Computed values

Task: estimate the PET-OMAD-S (machine-learned potential) result for trigonal Ag6InSr2 (space group No. 164).
Answer: K_0 59 GPa

Task: estimate the DFT-PBEsol result for Ga2BP3 (space group Cm).
Answer: K_0 103 GPa

Task: estimate the DFT-PBEsol result for Sn2GeSe4 (space group C2/m).
Answer: K_0 47 GPa

Task: estimate the DFT-HSE06 result for Nb4RuRhAl6 (space group P-3m1).
Answer: K_0 180 GPa

Task: estimate the DFT-PBEsol result for cubic ordered Mg0.75Zn0.25Se (space group No. 215).
Answer: K_0 51 GPa

Q: What does MACE-MPA-0 (machine-learned potential) give for Sc8Sn3Bi (space group I4mm)?
A: The K_0 is 56 GPa.

Q: What does DFT-PBEsol give for triclinic Co3FeMo (space group No. 1) (remark: doubtful: it relaxed to a cell whose proportions differ from the given one's by over 8%)?
A: The K_0 is 232 GPa.

Task: estimate the SevenNet-0 (machine-learned potential) result for monoclinic Hf2NaO6Zr (space group No. 8).
Answer: K_0 77 GPa

Q: What does DFT-PBEsol give for Zr2CoSi (space group Pmc21)?
A: The K_0 is 151 GPa.

Task: estimate the MEAM (force field) result for tetragonal PdV (space group No. 123).
Answer: K_0 220 GPa

Task: estimate the DFT-PBEsol result for hexagonal CaO3Pd (space group No. 182).
Answer: K_0 106 GPa

Q: What does PET-OMat-S (machine-learned potential) give for tetragonal CaMnRuSi2 (space group No. 119)?
A: The K_0 is 105 GPa.

Task: estimate the DFT-HSE06 result for BaAl2Ga2O7 (space group P63/m).
Answer: K_0 160 GPa

Q: What does PET-MAD-S 1.6 (machine-learned potential) give for Al3InN4 (space group Amm2)?
A: The K_0 is 178 GPa.

Task: estimate the DFT-PBEsol result for BaAl2S4 (space group P4/nbm).
Answer: K_0 36 GPa

Q: What does PET-OMAD-S (machine-learned potential) give for monoclinic In3Sc2Te6Y (space group No. 12)?
A: The K_0 is 33 GPa.

Q: What does PET-OMat-S (machine-learned potential) give for tetragonal Au3SnSr2Zn4 (space group No. 115)?
A: The K_0 is 59 GPa.

Task: estimate the DFT-HSE06 result for IrRhZnGa (space group F-43m).
Answer: K_0 224 GPa

Task: estimate the MACE-MPA-0 (machine-learned potential) result for rhombohedral ZnSnO3 (zinc metastannate) (space group No. 167).
Answer: K_0 167 GPa

Q: What does DFT-r2SCAN give for Li2MgCdAs2 (space group P-4m2)?
A: The K_0 is 52 GPa.

Task: estimate the GFN1-xTB (tight binding) result for monoclinic Bi2PbSeTe3 (space group No. 6).
Answer: K_0 63 GPa

Task: estimate the DFT-PBEsol result for Zr3PdZn2 (space group P4/mmm).
Answer: K_0 128 GPa

Q: What does EAM (force field) give for Cu2Ag7 (space group P-31m)?
A: The K_0 is 115 GPa.

Q: What does SevenNet-0 (machine-learned potential) give for orthorhombic Au7PtTi (space group No. 44) (remark: doubtful: it relaxed to a cell whose proportions differ from the given one's by over 8%)?
A: The K_0 is 144 GPa.